Calculated properties

## Ga8N3Sb5 (P3m1)
DFT-HSE06 results
theoretical VBM–CBM gap: 0.00 eV

## Rb2CdPb (Cmcm)
DFT-r2SCAN results
elastic Debye temperature θ$_{D}$: 110.6 K